Mg5Pd2Zn5 (Immm) | r2SCAN | Re(ε) at 633 nm: -17 | imaginary part of the dielectric function at 633 nm: 20